Calculated properties

Hg2Zn5S6Te [R3m], -1% biaxial strain in the (0001) plane; PBEsol; atomic volume: 21.8 Å3/atom